DFT results

With DFT-r2SCAN, we obtain for Ba4NiPt3Si4 in R3 a rigidity modulus of 32 GPa and a Young's modulus E of 83 GPa.
With DFT-r2SCAN, we obtain for WMo3C2 in Pc a rigidity modulus of 162 GPa and a Young's modulus E of 415 GPa.
With DFT-r2SCAN, we obtain for Co2AlGe in Fm-3m a rigidity modulus of 97 GPa and a Young's modulus E of 249 GPa.
With DFT-r2SCAN, we obtain for Na3ScV2O8 in Pnnm a rigidity modulus of 44 GPa and a Young's modulus E of 112 GPa.